DFT results

According to MACE-MPA-0 (machine-learned potential), the (010) surface plane of orthorhombic Al₃Fe₃Mn₂ (Immm) (5.9 Å thick layer) has a surface formation energy of 2.0 J/m^2.